Calculated properties

Compound	Case	Functional	Remark	Harmonic wavenumber [cm-1]
amorphous SiO2 with a surface OH density of 4.1 nm⁻²	band of the Si-O stretch of O bonded to Hf and Si (mixed with the Si-O stretch of OH bonded to Si; motion of the slab's own bonds; the higher in wavenumber of 2 such; one mode per cell) at the reacting site after the step O-H* + O-Hf(C5H5)(NMe2)2* → (O)2Hf(C5H5)(NMe2)* + HNMe2 (earlier: HfCp(NMe2)3 binds at O-H and loses NMe2 as HNMe2), lateral cell size 1.5 nm²	GGA-PBEsol	such values missed their lab check in r2SCAN+rVV10; one small patch, and a learned potential made the glass; the product may have lower forms	998